transition-state theory on r2SCAN+rVV10 run on amorphous HfO2 with 6.7 OH/nm², MoCl5 adsorbed on a full inhibitor layer of bis(dimethylamino)dimethylsilane (bound by SiMe2(NMe2)2 + H* → SiC4H12N* + C2H7N; 1.7 per nm²), less one molecule per cell,, A = 1.19 nm² per cell (remark: not checked against measurements; its electronic state is in doubt; one patch of a glass that a learned potential made; with estimated vibrations) finished: Arrhenius activation energy for molecular desorption (400 °C) = 0.89 eV, log10 of the pre-exponential factor for molecular desorption in s⁻¹ at 400 °C = 19.1, log10[k_des,mol (s⁻¹)] at 250 °C = 10.5, log10[k_des,mol (s⁻¹)] at 400 °C = 12.4